Calculated properties

| crystal | case | functional | remark | centroid of the Ti d resonance in the conduction band with respect to the VBM [eV] | minimum energy E$_{min}$ of the Ti d-derived band in the CB (vs. VBM) [eV] | top of the Ti-derived d level resonant in the conduction band, referenced to E$_{v}$ [eV] | Ti d-level filling in the conduction band [%] | Ti contribution to the Ti d-derived level in the conduction band [%] |
|---|---|---|---|---|---|---|---|---|
| Ge (Fd-3m) with Ti on 3.12% of the Ge sites (1.4×10²¹ cm⁻³) | periodic array of neutral dopants, at the undoped r2SCAN lattice, no spin-orbit coupling, conduction band edge taken at L | LAK on r2SCAN geometries | not checked against measurements | 1.25 | 0.78 | 1.76 | 0.0 | 64 |